compound, space group, system, method, remark, E_f [eV]
monoclinic Hf2S2SeTe, Pm, "neutral Te vacancy, supercell size: 24 atoms, reference: pure elements", rev-vdW-DF2, -, 2.4
trigonal SnSi5, P-3m1, "neutral Si vacancy (site 5 of 5), 36-atom cell, Si-rich growth conditions", vdW-DF-C09, doubtful: it includes the strain energy of another functional's geometry, 0.3